Calculated properties

Q: What does GGA-PBE give for LiY3S3TeSe in P-6?
A: The volume is 36.8 Å³/atom.